Computed values

| Compound | System | Functional | Remark | ⁷¹Ga quadrupolar coupling constant C_Q [MHz] |
|---|---|---|---|---|
| amorphous Ga-Zn-O with Ga:Zn = 2:1 | Ga atom (bonded to 4 O; 3.09 Å from the defect) at an O vacancy (charge +2; the missing O was bonded to 2 Ga and 1 Zn; nearest metals Ga at 2.1 Å, Zn at 2.1 Å, Ga at 2.5 Å, Zn at 2.8 Å and Ga at 3.1 Å) | LAK on r²SCAN geometries | such values missed their lab check; a learned potential made the glass; includes a lasting rearrangement of the glass | 24.1 |